We ran optB88-vdW//rev-vdW-DF2 on the reaction Mo(CH2CHCH2)4(g) + (CH3)2NNH2(g) → Mo(s) + 11/3 CH3CHCH2(g) + CH3NCH2(g) + HCN(g) (remark: this method missed its lab check, putting depositions too far uphill) and found that its electronic contribution to the reaction energy is -0.20 eV, its ΔG at 200 °C with each gas at 1 bar is -3.97 eV, its ΔG at 300 °C with each gas at 1 bar is -4.68 eV and its ΔG at 400 °C with each gas at 1 bar is -5.39 eV. When Cl2 oxidation of the Ge–Ge linkage of GeH2(GeH3)-GeH3 (a molecular model of germanium) in water (oxidation in a single elementary step, 1 molar etchant, 3 more waters included explicitly) is calculated with ωB97M-V/SMD//B3LYP-D4 (remark: this method missed its lab check; the change with temperature is unreliable; ωB97M-V's barriers for Ge and SiGe are far above those from measured etch rates), the ΔG‡(80 °C, largest rise from reactants or any earlier minimum) is 113.0 kJ mol⁻¹ and the log10 of the pseudo-first-order Eyring rate constant per bond in s⁻¹ at 80 °C and 1 mol/L etchant is -3.9. When Al(CH3)Cl2 on Rh(111) is calculated with rev-vdW-DF2, the ΔZPE of adsorption is 0.01 eV, the net charge of the adsorbed species by Bader analysis is 0.24 e, the ΔΦ (after minus before adsorption) at one adsorbate per 1.01 nm² is -0.09 eV and the wavenumber of the stiffest harmonic adsorbate mode is 3025 1/cm. When wurtzite-structure AlN containing 12.5 at.% lithium and 12.5 at.% tantalum relative to total cations (σ = 0, single SQS configuration, Al36Li6Ta6N48) is calculated with r2SCAN+rVV10 (remark: the gap is narrow, which makes responses unsure), the v_L along c at constant D is 7.15 km s⁻¹.